According to DFT (PBE), RuIrGeSi (space group P4mm) has a density of states N(E) averaged over approximately E_F ± 0.2 eV of 0.497 states/eV per atom and a mean Fermi velocity ⟨v_F⟩ of 4.742 10⁵ m/s.

According to DFT (PBEsol), strontium aluminum tantalate (space group C2/m) has an atomic volume of 12 A^3/atom.